Within PBE, B8 iron monoxide (uniaxial [11-20] strain of +4.5%) is found to have an average strain perpendicular to the loading direction of -1.460 %. Within PBE, HfZr2TiO8 (I-42m) (-0.8% uniaxial strain along [001]) is found to have an average strain perpendicular to the loading direction of 0.133 %. Ca2In3As3 (P4mm) (-1% uniaxial strain along [110]) was studied in PBEsol, where its average strain perpendicular to the loading direction equals 0.314 %. ordered In0.5Ga0.5AlO3 (R3) (uniaxial [11-20] strain of +1.5%) was studied in PBE, where its average strain perpendicular to the loading direction equals -0.409 %. Within PBEsol, Cd3ZnSe4 (P3m1) (+1.5% uniaxial strain along [11-20]) is found to have an average strain perpendicular to the loading direction of -0.524 %. MoZrN2 (P-3m1) (uniaxial [0001] strain of -2%) was studied in PBEsol, where its average strain perpendicular to the loading direction equals 0.612 %. ordered TiTa1.5Nb1.5C2 (P3m1) (uniaxial [0001] strain of -1.5%) was studied in r²SCAN, where its average strain perpendicular to the loading direction equals 0.272 %. 8H-SiC (P63mc) (-1.5% uniaxial strain along [11-20]) was studied in PBE, where its average strain perpendicular to the loading direction equals 0.213 %. α-NaS (P-62m) (+3% uniaxial strain along [11-20]) was studied in PBEsol, where its average strain perpendicular to the loading direction equals -0.697 %. Within LDA, ordered BaZr0.5Ti0.5O3 (P4/mmm) (uniaxial [001] strain of +3%) is found to have an average strain perpendicular to the loading direction of -0.814 %. SrGa2 (strontium digallide) (P6/mmm) (uniaxial [1-100] strain of -1.5%) was studied in r²SCAN, where its average strain perpendicular to the loading direction equals 0.225 %. Within PBE, Li9Ge4 (P6_3/mmc) (uniaxial [0001] strain of -2.4%) is found to have an average strain perpendicular to the loading direction of -0.082 %.